{"formula": "Ni2GeSi", "sg": "P21", "xc": "DFT-PBE", "DOS within ~0.2 eV of E_F [states/eV per atom]": 0.367}
{"formula": "half-Heusler ErNiSb", "sg": "F-43m", "xc": "DFT-PBE", "average electron speed at the Fermi level [10⁵ m/s]": 0.343, "maximum site-projected spin moment [μB]": 2.598}
{"formula": "Sn3Pb3Si2", "sg": "P3m1", "case": "+2% uniaxial strain along [1-100], other dimensions held", "xc": "hybrid DFT (HSE06)", "remark": "doubtful: the step to a band edge, which was taken from another method's bands, may not hold here", "calculated VBM–CBM gap [eV]": 0.00}
{"formula": "IrRu₃O₈", "sg": "Cmmm", "case": "-1% biaxial strain parallel to (010)", "xc": "MACE-MPA-0 (machine-learned potential)", "strain energy [meV per atom]": 3.382, "⟨σ_∥⟩ (tension positive) [GPa]": -4.967}
{"formula": "GaAl₃Se₆", "sg": "R3", "xc": "MACE-MPA-0 (machine-learned potential)", "incompressibility [GPa]": 66}
{"formula": "AlTi₄N₃ MAX phase", "case": "-1% biaxial strain parallel to (0001)", "experiment": "unstrained AlTi4N3 (P63/mmc): highest zone-centre phonon 596 cm⁻¹ (highest Raman-active mode, E1g, Raman spectroscopy)", "xc": "GFN1-xTB (tight binding)", "remark": "without LO-TO splitting", "highest Γ-point phonon frequency [cm-1]": 485}
{"formula": "VCrLiO₅", "sg": "Pmn2₁", "xc": "PBE+U", "length of lattice vector a [Å]": 3.439, "lattice constant b [Å]": 4.847, "c lattice constant [Å]": 12.01}
{"formula": "Ni₃PtSi₄", "sg": "Pm", "xc": "DFT-PBE", "DOS within ~0.2 eV of E_F [states/eV per atom]": 0.308}